{"formula": "amorphous phase of In-Ga-Zn-O with 2:3:1 cation stoichiometry", "case": "O atom (bonded to 2 In and 2 Ga; 3.59 Å from the defect) at interstitial H (charge -1; as a hydroxyl; nearest metals Ga at 2.4 Å, Zn at 2.6 Å, In at 2.8 Å, Ga at 3.0 Å and Ga at 3.1 Å)", "xc": "r2SCAN meta-GGA", "remark": "such values missed their lab check; a learned potential made the glass; metals trap two of the electrons, and in HSE06 such forms are almost never as stable as charge +1; includes a lasting rearrangement of the glass", "nuclear quadrupole coupling constant C_Q of ¹⁷O [MHz]": 3.62, "quadrupolar asymmetry": 0.49}
{"formula": "amorphous Ga-Zn mixed oxide with a molar Ga-to-Zn ratio of 5:1", "case": "O atom (bonded to 2 Ga and 1 Zn; 3.65 Å from the defect) at interstitial H (charge -1; as a hydroxyl; nearest metals Ga at 2.4 Å, Ga at 2.6 Å, Zn at 2.7 Å, Ga at 3.0 Å and Ga at 3.2 Å)", "xc": "LAK on r2SCAN geometries", "remark": "such values missed their lab check; a learned potential made the glass; metals trap two of the electrons; includes a lasting rearrangement of the glass", "nuclear quadrupole coupling constant C_Q of ¹⁷O [MHz]": 5.14}
{"formula": "amorphous In-Ga-Zn oxide (In:Ga:Zn = 1:4:1)", "case": "O atom (bonded to 1 In, 1 Ga and 1 Zn; 3.29 Å from the defect) at an O vacancy (charge 0; the missing O was bonded to 1 In, 2 Ga and 1 Zn; nearest metals Ga at 1.5 Å, Zn at 1.8 Å, In at 2.3 Å, Ga at 2.8 Å and Zn at 3.1 Å)", "xc": "HSE06 on r2SCAN geometries", "remark": "such values missed their lab check; a learned potential made the glass", "nuclear quadrupole coupling constant C_Q of ¹⁷O [MHz]": 4.63}
{"formula": "amorphous In-Ga mixed oxide with a molar In-to-Ga ratio of 1:2", "case": "O atom (bonded to 3 In at 2.04 to 2.16 Å), defect-free, melt-quenched sample 4", "xc": "HSE06 on r2SCAN geometries", "remark": "such values missed their lab check; a learned potential made the glass", "nuclear quadrupole coupling constant C_Q of ¹⁷O [MHz]": 5.28}
{"formula": "amorphous In-Ga mixed oxide with a molar In-to-Ga ratio of 1:5", "case": "O atom (bonded to 3 Ga at 1.87 to 1.90 Å), defect-free, melt-quenched sample 5", "xc": "r2SCAN meta-GGA", "remark": "such values missed their lab check; a learned potential made the glass", "nuclear quadrupole coupling constant C_Q of ¹⁷O [MHz]": 5.60, "quadrupolar asymmetry": 0.48}